At the r²SCAN level, Co on a lattice site (CoSi) in Si-I (lowest formation energy configuration for each q) shows a one third of the trace of the isotropic elastic dipole tensor, Tr(P)/3, in the -2 charge state with the Fermi energy at the valence-band edge (positive if the defect expands the lattice) of -2.7 eV.
According to HSE06, migration of the S_O–V_O pair in monoclinic HfO₂ (path: the lowest for long-range travel within one plane, charge 0) (remark: a rival form or path lies close; not checked against measurements) has an activation volume for migration (positive when the barrier increases with pressure) of 5.7 Å3, a dE_m/dε for in-plane biaxial strain, (001) plane (ε > 0 in tension) of -106 meV/% and a strain coefficient of the migration energy under uniaxial tension along [100] of -71 meV/%.
According to transition-state theory on ωB97M-V//r2SCAN+rVV10, the etch step (*O)Si(CH3)3 + COF2(g) → (*O)SiF(CH3)2 + CH3(COF)(g) (COF2 replacing CH3) on SiO₂(101) (α-cristobalite) with a trimethylsilyl (TMS) coverage of 2.4 nm⁻², bound through O, and an OH coverage of 2.4 nm⁻² (1.63 nm² surface cell) (remark: r2SCAN+rVV10 missed its lab check on barriers; the saddle may be that of another motion) has a log10 of the reaction rate per free site (s⁻¹) from the gas at 1 Torr and 25 °C of -24.0, a log10 of the reaction rate per free site (s⁻¹) from the gas at 1 Torr and 250 °C of -13.6, a log10 of the reaction rate per free site (s⁻¹) from the gas at 1 Torr and 600 °C of -7.9, a log10(k/s⁻¹) from the adsorbed state at 25 °C of -18.3, a log10(k/s⁻¹) from the adsorbed state at 250 °C of -5.9 and a log10(k/s⁻¹) from the adsorbed state at 600 °C of 0.7.
At the LAK on r2SCAN geometries level, an O atom (bonded to 4 In; 3.18 Å from the defect) at an O vacancy holding one H (charge -1; as H on metal; the missing O was bonded to 1 In and 2 Zn; nearest metals Zn at 1.9 Å, In at 2.2 Å, Zn at 2.4 Å, Ga at 3.0 Å and Zn at 3.5 Å) in glassy InGaZnO₄ (remark: such values missed their lab check; a learned potential made the glass; metals trap two of the electrons, and in HSE06 such forms are almost never as stable as charge +1) shows a C_Q (e²qQ/h) of ¹⁷O of 3.79 MHz.